Task: estimate the r2SCAN meta-GGA result for Cd7Ga3Sb3S7 in Pmm2, #25.
Answer: shear modulus G 21 GPa and Young's modulus E 57 GPa

Task: estimate the r2SCAN meta-GGA result for RbUSbO6 in P4_1, #76.
Answer: shear modulus G 58 GPa and Young's modulus E 141 GPa

Task: estimate the r2SCAN meta-GGA result for BaZnGa in P6/mmm, #191.
Answer: shear modulus G 16 GPa and Young's modulus E 42 GPa

Q: What does r2SCAN meta-GGA give for Li3Pt4Ge in Cmmm, #65?
A: The shear modulus G is 70 GPa and the Young's modulus E is 183 GPa.

Task: estimate the r²SCAN+rVV10 result for MgGaSbSe in Pmn2_1, #31.
Answer: shear modulus G 23 GPa and Young's modulus E 61 GPa

Task: estimate the r2SCAN meta-GGA result for Mg2HfB6 in P6/mmm, #191.
Answer: shear modulus G 143 GPa and Young's modulus E 337 GPa

Q: What does DFT (PBEsol) give for MgTcRuB2 in Pmc2_1, #26?
A: The shear modulus G is 118 GPa and the Young's modulus E is 305 GPa.

Q: What does r²SCAN+U give for PbNi2F6 in P-31m, #162?
A: The shear modulus G is 27 GPa and the Young's modulus E is 73 GPa.

Task: estimate the r²SCAN+U result for CaCo5O10 in C2/c, #15.
Answer: shear modulus G 49 GPa and Young's modulus E 119 GPa

Task: estimate the r²SCAN+rVV10 result for Ca3YCoHf6Ti5O28 in P1, #1.
Answer: shear modulus G 94 GPa and Young's modulus E 239 GPa

Task: estimate the r2SCAN meta-GGA result for MnBe6C2N2 in R-3m, #166.
Answer: shear modulus G 155 GPa and Young's modulus E 369 GPa

Task: estimate the r2SCAN meta-GGA result for Ag3GeF7 in Cm, #8.
Answer: shear modulus G 8 GPa and Young's modulus E 23 GPa

Task: estimate the r2SCAN meta-GGA result for La2P3N7 in P-421m.
Answer: shear modulus G 108 GPa and Young's modulus E 270 GPa

Q: What does DFT (PBEsol) give for Sc2O in P-3m1, #164?
A: The shear modulus G is 43 GPa and the Young's modulus E is 115 GPa.

Q: What does r2SCAN meta-GGA give for CdRh2Se4 in Fd-3m, #227?
A: The shear modulus G is 31 GPa and the Young's modulus E is 84 GPa.

Q: What does r²SCAN+rVV10 give for K5Ba2Te3 in R3m, #160?
A: The shear modulus G is 3 GPa and the Young's modulus E is 7 GPa.